Computed values

Task: estimate the DD-r2SCAN result for As incorporated on the Hf sublattice in monoclinic hafnium oxide (#14) (spin state with total moment 0 μB for defect charge -3 and 1 μB for defect charge -4) (remark: one charge is never the lowest (negative U); the same atoms are lower as another defect; a lower electronic state was found; it has rearranged away from the named sites; the host also self-traps holes; such values missed their lab check).
Answer: vertical emission energy for radiative hole capture at charge state -4 2.99 eV

Q: What does HSE06 give for Au on Si's site in diamond cubic Si (Fd-3m) (net spin 1 μB at charge 0 and 0 μB at charge -1) (remark: the spin is unsure; such energies were too low in their lab check)?
A: The vertical photoluminescence energy for electron capture at charge 0 is 0.40 eV, the vertical optical transition energy for electron ionization at q = -1 is 0.66 eV, the vertical emission energy for radiative hole capture at charge state -1 is 0.48 eV and the Franck-Condon photoionization energy for hole release from charge 0 is 0.73 eV.

Task: estimate the r2SCAN result for Si incorporated on the N sublattice in hexagonal gallium nitride (spin state with total moment 0 μB for defect charge +3 and 1 μB for defect charge +2) (remark: it has rearranged away from the named sites; one charge is never the lowest (negative U); the same atoms are lower as another defect; such energies were too low in their lab check).
Answer: vertical photoluminescence energy for electron capture at charge +3 0.93 eV, vertical optical transition energy for electron ionization at q = +2 2.10 eV, vertical emission energy for radiative hole capture at charge state +2 0.27 eV and Franck-Condon photoionization energy for hole release from charge +3 1.44 eV